At the PBEsol level, Ag2CuSbSe4 [Pmm2] shows a ρ_calc of 5.962 g/cc and an average nearest-neighbor distance ⟨d_NN⟩ of 2.474 Å.
According to r2SCAN+rVV10, Hf2TaWS8 [P3m1, no. 156] has a ρ_calc of 6.623 g/cc, an average nearest-neighbor distance ⟨d_NN⟩ of 2.490 Å, a lattice parameter a of 3.473 Å, a lattice constant c of 23.48 Å and a mean bond length between the W site and its 6 nearest neighbours of 2.456 Å.
According to r2SCAN+D3(BJ), HfPtS4 [P1] has a ρ_calc of 6.708 g/cc, an average nearest-neighbor distance ⟨d_NN⟩ of 2.424 Å, a lattice parameter a of 6.842 Å, a lattice parameter b of 6.923 Å, a lattice constant c of 11.06 Å and a mean bond length between the S site and its 3 nearest neighbours of 2.473 Å.
At the r2SCAN level, Au2Ag2Sn [C2/c, no. 15] shows a ρ_calc of 13.02 g/cc, an average nearest-neighbor distance ⟨d_NN⟩ of 2.896 Å, a lattice parameter a of 10.00 Å, a lattice parameter b of 5.262 Å, a lattice constant c of 7.627 Å and a cell angle beta (conventional cell) of 112.3 °.
At the r2SCAN level, CuIn2Bi [R3m, no. 160] shows a ρ_calc of 8.431 g/cc, an average nearest-neighbor distance ⟨d_NN⟩ of 2.741 Å, a lattice parameter a of 4.359 Å, a lattice constant c of 18.03 Å and a mean bond length between the Cu site and its 7 nearest neighbours of 2.743 Å.
According to r2SCAN, Ti2W2CoAl7 [Imm2, no. 44] has a ρ_calc of 6.695 g/cc, an average nearest-neighbor distance ⟨d_NN⟩ of 2.672 Å, a lattice parameter a of 3.865 Å, a lattice parameter b of 3.937 Å, a lattice constant c of 23.18 Å and a mean bond length between the W site and its 12 nearest neighbours of 2.776 Å.
According to r2SCAN+rVV10, SiSe3 [P2_1/m, no. 11] has a ρ_calc of 4.386 g/cc, an average nearest-neighbor distance ⟨d_NN⟩ of 2.360 Å, a lattice parameter a of 6.287 Å, a lattice parameter b of 3.402 Å, a lattice constant c of 9.739 Å and a cell angle beta (conventional cell) of 105.6 °.
At the PBEsol level, Pd6CuIn2 [C2/m, no. 12] shows a ρ_calc of 11.24 g/cc, an average nearest-neighbor distance ⟨d_NN⟩ of 2.654 Å, a lattice parameter a of 7.521 Å, a lattice parameter b of 4.507 Å, a lattice constant c of 8.129 Å and a cell angle beta (conventional cell) of 93.10 °.
At the r2SCAN level, MgAg2Zn [P4/mmm, no. 123] shows a ρ_calc of 7.609 g/cc and a mean bond length between the Zn site and its 12 nearest neighbours of 2.880 Å.
At the rVV10 level, WMo2TaSe8 [P3m1, no. 156] shows a ρ_calc of 7.565 g/cc, an average nearest-neighbor distance ⟨d_NN⟩ of 2.586 Å, a lattice parameter a of 3.392 Å, a lattice constant c of 26.18 Å and a mean bond length between the Ta site and its 6 nearest neighbours of 2.612 Å.
At the PBEsol level, BeCu2SiTeSe3 [Cm, no. 8] shows a ρ_calc of 5.321 g/cc and an average nearest-neighbor distance ⟨d_NN⟩ of 2.323 Å.
According to r2SCAN+rVV10, WSe2 (tungsten diselenide) [Pa-3, no. 205] (at 8 GPa) has a ρ_calc of 10.09 g/cc, an average nearest-neighbor distance ⟨d_NN⟩ of 2.501 Å and a shortest W–X distance (X any atom) of 2.501 Å. When WSe2 (2H, P63/mmc) at ambient pressure is measured, the density is 9.4 g/cm³.